crystal, theory, remark, result
P63/mmc Ho(10-10) on C2/m Al2O3(100), r2SCAN+rVV10 with HSE06 band edges, this method failed a lab check: a barrier's change between two metals on one substrate; 4f levels left out, electron barrier height 1.83 eV; hole barrier height 4.81 eV
orthorhombic YGe3(010)/orthorhombic antimony selenide (100) stack, r2SCAN+rVV10, -, shortest nearest-neighbour distance across the interface 2.82 Å; interfacial dipole shift -2.14 eV
orthorhombic BaCu2Se2(001)/monoclinic Ba3P14(10-1) stack, r2SCAN+rVV10, -, ideal work of separation (W_sep) 0.85 J m-2; shortest nearest-neighbour distance across the interface 2.18 Å; interfacial dipole shift 0.99 eV
amorphous hafnium oxide with a Zn3Ti metal gate, DFT-r2SCAN, a learned potential made the glass; this method failed a lab check: effective work function on HfO₂, "effective gate work function φm,eff 3.722 eV"
iron(110)/corundum-structured gallium oxide (0001), r2SCAN+rVV10, this method failed a lab check: a work of adhesion's change between two substrates, "separation work 1.75 J m-2; effective work of adhesion min(W_sep, 2γ_metal) 1.75 J m-2; contact angle 113 °"
tetragonal AlGaAs2(100) [zincblende (110)] on top of tetragonal Ga2AsP(100) [zincblende (110)], DFT-HSE06, not checked against measurements, barrier height for holes going from the film to the substrate 0.00 eV; barrier height for electrons going from the substrate to the film 0.00 eV
AuZn on 6H-SiC(0001), DFT-r2SCAN, -, interfacial energy γ 1.66 J m-2
hexagonal Pt2B(10-10) on a monoclinic ScAl3N4(010) [wurtzite (11-20)] substrate, r2SCAN+rVV10 with HSE06 band edges, this method failed a lab check: a barrier's change between two metals on one substrate, electron barrier height 2.28 eV; hole barrier height 2.76 eV
NbRh/H-terminated diamond(110) stack, DFT-r2SCAN, -, interfacial energy γ 1.31 J m-2
Al0.375Ga0.625N–gallium nitride heterointerface on a (0001) AlN substrate, HSE06 + SOC, this method failed a lab check: barrier for holes, barrier height for holes going from the first layer to the second layer -0.359 eV
cubic radium(111)/monoclinic strontium metasilicate (10-1) stack, r2SCAN+rVV10, this method failed a lab check: work of separation, ideal work of separation (W_sep) 0.79 J m-2
amorphous Sm0.8Si0.2O1.37N0.15 on Ge, r2SCAN with hybrid band edges, a learned potential made the glass; this method failed its lab check; 4f levels left out, electron injection barrier 2.37 eV; hole injection barrier 1.825 eV
Al3Sc(111) on Na2O(111) (antifluorite structure), r2SCAN+rVV10 with HSE06 band edges, -, electron barrier height 1.84 eV
"amorphous zirconia with a largely disordered HfLa metal gate, with 4.5 interfacial O atoms per nm²", r2SCAN with HSE06 band edges, a learned potential made the glass; doubtful, hole barrier height 4.38 eV
amorphous Al0.8Ca0.2O1.2N0.13 on a gallium nitride substrate, dielectric-dependent PBE0, a learned potential made the glass, theoretical insulator bandgap Eg 6.132 eV
P63/mmc Zr3Al3C5(0001) on I23 Bi12GeO20(110), r2SCAN+rVV10, -, shortest nearest-neighbour distance across the interface 1.72 Å; interfacial dipole shift -1.38 eV